Computed values

| Formula | System | Functional | Remark | Energetically favoured charge state with EF at the top of the Si0.75Ge0.25 valence band [e] | Stable charge state for the Fermi level at the Si0.75Ge0.25 conduction band minimum [e] |
|---|---|---|---|---|---|
| Si dangling bond (backed by three Si) with added S near the interface of SiO2 on Si0.75Ge0.25(001) strained to Si | at a depth of 0.8 Å in the Si0.75Ge0.25 from interface 2 | HSE06 | one site in one model; shallow levels aren't counted; a lower structure may be missing; the passivant also bonds to other atoms; the defect moves or rebonds away from this site; a nearby site is lower | 1 | 0.00 |
| N on Si's site near the interface of pseudomorphic Si0.75Ge0.25 on Si(001) | 2.4 Å on the Si side of interface 1, site bonded to 4 Si atoms | HSE06 | one site in one model; shallow levels aren't counted | 1 | -1 |